- product-complex minimum on the gas-phase potential energy surface for the protolysis PtF6 + CH3OH → Pt(CH3O)F5 + HF, total spin 1: ωB97X-D3(BJ) d(Pt–F) for the bond broken by the reaction 3.55 angstrom, Mayer bond order of the reaction's scissile Pt–F bond 0.04, d(H–O) for the bond broken by the reaction 2.82 angstrom, Mayer bond order of the reaction's scissile H–O bond 0.00, Pt-O internuclear distance for the bond formed in going from reactants to products 2.00 angstrom, Mayer bond order of the Pt–O bond formed in the reaction 0.60